crystal & space group & case & functional & largest phase-matched effective d at 10600 nm [pm/V] & phase-matched d²/n³ at 10600 nm [pm²/V²] & powder's d at 10600 nm [pm/V] & largest d for like polarisations at 10600 nm [pm/V] \\
\hline
Li2Zn2In3P5 & I-4m2 & wavelength: 10600 & at 10600 nm, r2SCAN carried to HSE06's gap by Miller's rule & 0.00 & 0.00 & 49.50 & 67.63 \\